ordered Cs₀.₅Na₀.₅Br (P4/nmm) | DFT-PBEsol | direction-averaged hole mass mh (harmonic mean) 1.244 m0